Simulation summary

| Crystal | System | Functional | Remark | Quadrupole interaction constant C_Q of the ⁷¹Ga nucleus [MHz] | Asymmetry parameter of the nuclear quadrupole interaction |
|---|---|---|---|---|---|
| low-density amorphous structure of InGaZnO4 at 4.75 grams per cubic centimetre | Ga atom (neighbours O at 1.85, 1.91 and 1.96 Å; H at 1.54 Å; nearest metal Zn at 3.19 Å; 1.54 Å from the defect) at interstitial H (charge -1; as H on metal; nearest metals Ga at 1.5 Å, Ga at 3.6 Å, Ga at 3.6 Å and Zn at 3.9 Å) | LAK on r²SCAN geometries | such values missed their lab check; a learned potential made the glass; usually not the lowest form at this charge | -31.8 | 0.35 |